Simulation summary

AgAu3Br3I (Cm, monoclinic) / DFT (r2SCAN) / avg. NN distance at the Au site (4 neighbors) 2.724 Å